## Li4CaEuPb2 (P4/mmm)
DFT (r2SCAN) results
bulk modulus: 32 GPa

## MnFe2Au (P4/nmm)
DFT (r2SCAN) results
largest atomic moment: 3.86 μB
magnetisation: 0.00 T
size of the spin polarisation at Fermi level: 0.0 %
lead of parallel spins over the best other order: -15 meV per magnetic atom

## Na2Mg3Cl8 (R-3m)
DFT (r2SCAN) results
density: 2.19 g/cm³
energy above competing phases: 1 meV/atom
cohesive energy: 3.50 eV/atom

## Cu2SiSe3 (Cc)
DFT-PBE results
density: 5.09 g/cm³
energy above competing phases: 21 meV/atom
cohesive energy: 3.53 eV/atom
expt.: density = 5.15 g/cm³ (β, monoclinic)

## Cs2TeO3 (P321)
DFT-PBE results
formation energy: -1.47 eV/atom

## MnOF2 (P4/mbm)
r2SCAN+U results
density: 3.52 g/cm³
states at Fermi level: 0.342 per eV per atom

## NiMnF6 (R-3)
DFT-PBE results
formation energy: -2.11 eV/atom

## Zr6Rh2Cu (I4/mcm)
DFT (r2SCAN) results
shear modulus: 17 GPa
Young's modulus: 49 GPa

## PtO2 (I4/m)
r2SCAN+rVV10 results
density: 9.48 g/cm³
energy above competing phases: 92 meV/atom
cohesive energy: 4.52 eV/atom
expt.: PtO2 (phase not stated): density = 10200 kg/m³ (298 K)

## LiTl2F3 (Cmcm)
HSEsol results
volume: 16.1 Å³/atom

## beta-LiPb (Pm-3m)
DFT-PBE results
density: 7.80 g/cm³
energy above competing phases: -45 meV/atom
cohesive energy: 2.55 eV/atom
states at Fermi level: 0.36 per eV per atom

## Tl3PbXeF5 (P4/nmm)
r2SCAN+rVV10 results
volume: 24.1 Å³/atom

## CsTl2LuF6 (R3)
hybrid DFT (HSE06) results
calculated band gap: 5.48 eV

## GePN3 (P21)
DFT (r2SCAN) results
shear modulus: 95 GPa
Young's modulus: 225 GPa

## Co3MnF12 (P-1)
a test of r2SCAN+U's magnetic order (no splitting calculated) results
mean altermagnetic splitting in HSE06: 0.000 eV

## Rb3Na2Y5O10 (P-1)
DFT (r2SCAN) results
density: 4.67 g/cm³
cohesive energy: 5.62 eV/atom

## FeNiBe2Si (I4mm)
DFT (r2SCAN) results
shear modulus: 126 GPa
Young's modulus: 313 GPa

## NbO2F (P3m1)
DFT (r2SCAN) results
formation energy: -3.05 eV/atom

## Sm4Tl3Si2 (Cmmm)
DFT-PBEsol results
formation energy: -0.59 eV/atom

## Tm2ScAs2 (P4/mbm)
DFT-PBE results
formation energy: -1.17 eV/atom

## NaTl2CrF6 (Fm-3m)
DFT (r2SCAN) results
formation energy: -2.70 eV/atom

## MnO (I-4m2)
r2SCAN+U results
magnetic moment: 0.00 μB/atom

## TiW2B4C (P63/mmc)
DFT (r2SCAN) results
magnetic moment: 0.00 μB/atom

## KAg3O2 (R-3m)
DFT (r2SCAN) results
volume: 20.6 Å³/atom